Calculated properties

compound	symmetry	theory	result
NiCoV6	Pm-3, cubic	r2SCAN	field gradient Vzz (V) 3.62 ×10²¹ V/m²; field gradient's asymmetry (V) 0.28; quadrupole coupling size (V) 4.56 MHz; highest NQR line (V) 0.969 MHz; field gradient Vzz (Co) 0.00 ×10²¹ V/m²; field gradient Vzz (Ni) 0.00 ×10²¹ V/m²
Pu3PdRb2O12	C2/m, monoclinic	r2SCAN	site moments (Pd) 0.33 μB
ZnNiTiO9P2	Pnma, orthorhombic	r2SCAN+U	volume 11.7 Å³/atom
GaLiPo2	I-42d, tetragonal	r2SCAN+rVV10 shifted to the HSE06 gap	refractive index at long wavelengths 2.93; electronic permittivity 8.61; refractive index at 589 nm 3.75; birefringence at long wavelengths 0.055; birefringence at 589 nm 0.195; onset of direct absorption at 1 per μm 1.58 eV
Ti2CeO6	C2/c, monoclinic	r2SCAN	field gradient Vzz (Ce) -12.9 ×10²¹ V/m²; field gradient's asymmetry (Ce) 0.18; field gradient Vzz (Ti) -2.75 ×10²¹ V/m²; field gradient's asymmetry (Ti) 0.78; quadrupole coupling size (Ti) 16.4 MHz; highest NQR line (Ti) 3.29 MHz
Be3Co4B	P4/mmm, tetragonal	r2SCAN	mean Bader basin volume (Co) 13.3 Å³; mean Bader basin volume (Be) 1.8 Å³; mean Bader basin volume (B) 6.9 Å³
Y6GeAs5	C2/m, monoclinic	r2SCAN	bulk modulus 79 GPa
K3Tl3SnO8	R-3m	r2SCAN	energy above hull 1 meV/atom; cohesive energy 3.64 eV/atom; density 6.62 g/cm³; formation energy with spin-orbit coupling -1.303 eV/atom